HSE06 predicts that an Y-for-Ge substitution in rutile germania (P4_2/mnm) (q = 0, S = 1/2, approximate Cs symmetry) has a spin population summed over all Ge atoms of -0.02 electrons, a spin population summed over all O atoms of 1.03 electrons and a spin population summed over all Y atoms of -0.01 electrons.